lithium osmium hydride Li4OsH6 (space group R-3c, no. 167), at T = 300 K by r2SCAN → lattice thermal diffusivity 1.5 mm²/s, heat capacity weighted anharmonic linewidth percent of frequency 4.2
Na3WO4Cl (space group P4/nmm, no. 129), at T = 300 K by r2SCAN → lattice thermal diffusivity 0.58 mm²/s, heat capacity weighted anharmonic linewidth percent of frequency 5.4